Simulation summary

Formula & Case & Theory & Remark & BE(Rh 3d5/2) relative to the Fermi edge with single-line experimental calibration [eV] & Rh 3d5/2 binding energy shift relative to the substrate peak [eV] & Rh 3d5/2 BE shift from the substrate line (initial-state part only) [eV] & Relaxation contribution to the Rh 3d5/2 chemical shift with respect to the substrate peak [eV] \\
\hline
bare Rh(111) & surface Rh atom (bonded to 9 Rh, and to 2 C and Ru of the adsorbate; 0.3 Å above the adsorbate-free surface's top heavy atom) beside intact adsorbed Ru(EtCp)2, coverage 1.01 per nm² & r2SCAN ΔSCF on r2SCAN+rVV10 geometries & its lab check passed, but had no case like this; partly dissociated, with a bond stretched by over 18% & 307.07 & -0.15 & -0.31 & 0.16 \\